DFT (LDA) gives AlIn3P4 in P-43m (remark: doubtful: it includes the strain energy of another functional's geometry) an enthalpy of mixing ΔH_mix from the F-43m end members InP and AlP of 6.981 meV per atom.